Simulation summary

orthorhombic intermetallic Sr2PdSn6 (space group Amm2, orthorhombic) by r2SCAN → N_4d(EF) of Sr in states/(eV·Sr atom) 0.34, N_4d(EF) of Pd in states/(eV·Pd atom) 0.18, N_5s(EF) of Sn in states/(eV·Sn atom) 0.030, N_5p(EF) of Sn in states/(eV·Sn atom) 0.35
hexagonal intermetallic VCo4Pt (space group P6/mmm, hexagonal) by r2SCAN → N_3d(EF) of V in states/(eV·V atom) 0.63, N_3d(EF) of Co in states/(eV·Co atom) 0.79, N_5d(EF) of Pt in states/(eV·Pt atom) 0.27
orthorhombic intermetallic Ti4Ru3Cu (space group Pmmm, orthorhombic) by r2SCAN → N_3d(EF) of Ti in states/(eV·Ti atom) 0.76, N_4d(EF) of Ru in states/(eV·Ru atom) 0.18, N_3d(EF) of Cu in states/(eV·Cu atom) 0.33
tetragonal intermetallic HfTiNbPd (space group P4mm, tetragonal) by r2SCAN → N_5d(EF) of Hf in states/(eV·Hf atom) 0.64, N_3d(EF) of Ti in states/(eV·Ti atom) 0.97, N_4d(EF) of Nb in states/(eV·Nb atom) 0.95, N_4d(EF) of Pd in states/(eV·Pd atom) 0.16
monoclinic intermetallic Sr4Pd2Ag5 (space group P2/m, monoclinic) by r2SCAN → N_4d(EF) of Sr in states/(eV·Sr atom) 0.45, N_4d(EF) of Pd in states/(eV·Pd atom) 0.16, N_4d(EF) of Ag in states/(eV·Ag atom) 0.031
cubic Hf3Ta3N (hafnium tantalum nitride) (space group Fd-3m, cubic) by r2SCAN → N_5d(EF) of Hf in states/(eV·Hf atom) 0.77, N_5d(EF) of Ta in states/(eV·Ta atom) 0.96, N_2p(EF) of N in states/(eV·N atom) 0.097
monoclinic Bi2PdIrO8 (bismuth palladium iridium oxide) (space group P2/m, monoclinic) by r2SCAN → N_6s(EF) of Bi in states/(eV·Bi atom) 0.18, N_6p(EF) of Bi in states/(eV·Bi atom) 0.040, N_4d(EF) of Pd in states/(eV·Pd atom) 0.44, N_5d(EF) of Ir in states/(eV·Ir atom) 0.34, N_2p(EF) of O in states/(eV·O atom) 0.20
orthorhombic Sc4AlSnN (scandium aluminum tin nitride) (space group Cmcm, orthorhombic) by r2SCAN → N_3d(EF) of Sc in states/(eV·Sc atom) 0.12, N_3p(EF) of Al in states/(eV·Al atom) 0.043, N_5s(EF) of Sn in states/(eV·Sn atom) 0.001, N_5p(EF) of Sn in states/(eV·Sn atom) 0.013, N_2p(EF) of N in states/(eV·N atom) 0.002
tetragonal NiPtNbO6 (nickel platinum niobium oxide) (space group P4_2nm, tetragonal) by r2SCAN+U → N_3d(EF) of Ni in states/(eV·Ni atom) 0.20, N_5d(EF) of Pt in states/(eV·Pt atom) 0.75, N_4d(EF) of Nb in states/(eV·Nb atom) 0.075, N_2p(EF) of O in states/(eV·O atom) 0.27
orthorhombic intermetallic Sr4AgAu3 (space group Pmm2, orthorhombic) by r2SCAN → N_4d(EF) of Sr in states/(eV·Sr atom) 0.72, N_4d(EF) of Ag in states/(eV·Ag atom) 0.030, N_5d(EF) of Au in states/(eV·Au atom) 0.044
monoclinic La6N2Se3S (space group C2/m, monoclinic) by r2SCAN → N_5d(EF) of La in states/(eV·La atom) 0.62, N_4f(EF) of La in states/(eV·La atom) 0.11, N_2p(EF) of N in states/(eV·N atom) 0.054, N_4p(EF) of Se in states/(eV·Se atom) 0.062, N_3p(EF) of S in states/(eV·S atom) 0.050
orthorhombic BiSc5Se4 (bismuth scandium selenide) (space group Immm, orthorhombic) by r2SCAN → N_6s(EF) of Bi in states/(eV·Bi atom) 0.007, N_6p(EF) of Bi in states/(eV·Bi atom) 0.11, N_3d(EF) of Sc in states/(eV·Sc atom) 1.01, N_4p(EF) of Se in states/(eV·Se atom) 0.064
monoclinic Nb5Mo5Si6 (niobium molybdenum silicide) (space group Cm, monoclinic) by r2SCAN → N_4d(EF) of Nb in states/(eV·Nb atom) 0.66, N_4d(EF) of Mo in states/(eV·Mo atom) 0.90, N_3p(EF) of Si in states/(eV·Si atom) 0.12
orthorhombic intermetallic NiRu2Ga3 (space group Cmmm, orthorhombic) by r2SCAN → N_3d(EF) of Ni in states/(eV·Ni atom) 0.20, N_4d(EF) of Ru in states/(eV·Ru atom) 0.37, N_4s(EF) of Ga in states/(eV·Ga atom) 0.010, N_4p(EF) of Ga in states/(eV·Ga atom) 0.086
hexagonal intermetallic VCo7 (space group P-6m2, hexagonal) by r2SCAN → N_3d(EF) of V in states/(eV·V atom) 0.57, N_3d(EF) of Co in states/(eV·Co atom) 0.73
Sc3Zn11 (space group Immm) by r2SCAN → N_3d(EF) of Sc in states/(eV·Sc atom) 1.23, N_3d(EF) of Zn in states/(eV·Zn atom) 0.010
cubic intermetallic SrMnAl3 (space group Pm-3m, cubic) by r2SCAN → N_4d(EF) of Sr in states/(eV·Sr atom) 0.13, N_3d(EF) of Mn in states/(eV·Mn atom) 0.072, N_3p(EF) of Al in states/(eV·Al atom) 0.071
tetragonal Hf4GaSi (hafnium gallium silicide) (space group P4/mcc, tetragonal) by r2SCAN → N_5d(EF) of Hf in states/(eV·Hf atom) 0.70, N_4s(EF) of Ga in states/(eV·Ga atom) 0.014, N_4p(EF) of Ga in states/(eV·Ga atom) 0.27, N_3p(EF) of Si in states/(eV·Si atom) 0.12
orthorhombic intermetallic SrAg2Au (space group Cmcm, orthorhombic) by r2SCAN → N_4d(EF) of Sr in states/(eV·Sr atom) 0.38, N_4d(EF) of Ag in states/(eV·Ag atom) 0.027, N_5d(EF) of Au in states/(eV·Au atom) 0.048
monoclinic Y6CSe5 (space group C2/m, monoclinic) by r2SCAN → N_4d(EF) of Y in states/(eV·Y atom) 0.70, N_2p(EF) of C in states/(eV·C atom) 0.054, N_4p(EF) of Se in states/(eV·Se atom) 0.064
tetragonal Sc2Pt4GaSi3 (scandium platinum gallium silicide) (space group P-4m2, tetragonal) by r2SCAN → N_3d(EF) of Sc in states/(eV·Sc atom) 0.88, N_5d(EF) of Pt in states/(eV·Pt atom) 0.32, N_4s(EF) of Ga in states/(eV·Ga atom) 0.039, N_4p(EF) of Ga in states/(eV·Ga atom) 0.30, N_3p(EF) of Si in states/(eV·Si atom) 0.36
rhombohedral intermetallic Ba2AgAu6Ga (space group R-3m, rhombohedral) by r2SCAN → N_5d(EF) of Ba in states/(eV·Ba atom) 0.60, N_4d(EF) of Ag in states/(eV·Ag atom) 0.070, N_5d(EF) of Au in states/(eV·Au atom) 0.067, N_4s(EF) of Ga in states/(eV·Ga atom) 0.15, N_4p(EF) of Ga in states/(eV·Ga atom) 0.27
tetragonal intermetallic Sc2PtGa8 (space group P4/mmm, tetragonal) by r2SCAN → N_3d(EF) of Sc in states/(eV·Sc atom) 0.46, N_5d(EF) of Pt in states/(eV·Pt atom) 0.16, N_4s(EF) of Ga in states/(eV·Ga atom) 0.088, N_4p(EF) of Ga in states/(eV·Ga atom) 0.20
orthorhombic Ti3IrN (titanium iridium nitride) (space group Cmcm, orthorhombic) by r2SCAN → N_3d(EF) of Ti in states/(eV·Ti atom) 0.46, N_5d(EF) of Ir in states/(eV·Ir atom) 0.17, N_2p(EF) of N in states/(eV·N atom) 0.026